First-principles data

Task: estimate the hybrid DFT (HSE06) result for Na2Lu5Au3O10 in R-3m.
Answer: calculated Eg^dir 3.60 eV